Calculated properties

compound, space group, functional, result
Rb2MgPo2, Ibam, r2SCAN+rVV10, effective mass of electrons 0.20 mₑ
CrPd9In2, "P4/mmm, tetragonal", r2SCAN meta-GGA, net magnetization 0.00 μ_B/atom
AcRh2Al5, "Immm, orthorhombic", r2SCAN meta-GGA, occupation n_3p per Al atom 2.0; occupied Al 3p band center relative to the Fermi level -3.34 eV
domeykite (Cu3As), -, r2SCAN meta-GGA, "ε″ (interband, 3 eV) 12; ε″ (interband, 5 eV) 7.7"